Calculated properties

Within HSE06-D3(BJ) on r2SCAN+rVV10 geometries, a bilayer of GaSe-type In2SSe (S-In-In-Se from the bottom) sliding from AbbA BccB to AbbA CaaC stacking (sites labeled bottom to top, uppercase for anions and lowercase for cations) (remark: not checked against measurements) is found to have a change in electrostatic potential difference across the slab (vacuum above minus vacuum below) of -26.1 mV and a 2D ferroelectric polarization (half the magnitude of the out-of-plane dipole change per area on switching) of 0.115 pC/m. bilayer InS (GaSe-type, parallel) under interlayer sliding AbbA BccB → AbbA CaaC (sites labeled bottom to top, uppercase for anions and lowercase for cations) was studied in r2SCAN+rVV10 (remark: not checked against measurements), where its change in electrostatic potential difference across the slab (vacuum above minus vacuum below) equals -34.3 mV, its 2D ferroelectric polarization (half the magnitude of the out-of-plane dipole change per area on switching) equals 0.152 pC/m, its layer-layer binding energy equals 15.12 meV Å⁻², its barrier height along the sliding path equals 19.38 meV per unit cell, its interlayer slip barrier per unit interface area equals 1.505 meV Å⁻² and its maximum lateral force per unit area during interlayer sliding equals 341 MPa. the ZrSSe-on-SnSe2 bilayer, with the ZrSSe layer ordered Se-Zr-S upward, going from AbC AcB to AbC BaC stacking by sliding (atomic planes listed from the bottom, A/B/C for anions, layers strained to share one in-plane unit cell) was studied in HSE06-D3(BJ) on r2SCAN+rVV10 geometries (remark: not checked against measurements), where its change in electrostatic potential difference across the slab (vacuum above minus vacuum below) equals -95.0 mV and its 2D ferroelectric polarization (half the magnitude of the out-of-plane dipole change per area on switching) equals 0.421 pC/m. a parallel bilayer of GaSe-type AlS on PtS2 sliding from AbC AbbA to AbC BccB stacking (atomic planes listed from the bottom, A/B/C for anions, layers strained to share one in-plane unit cell) was studied in HSE06-D3(BJ) on r2SCAN+rVV10 geometries (remark: not checked against measurements), where its change in electrostatic potential difference across the slab (vacuum above minus vacuum below) equals -95.4 mV and its 2D ferroelectric polarization (half the magnitude of the out-of-plane dipole change per area on switching) equals 0.422 pC/m.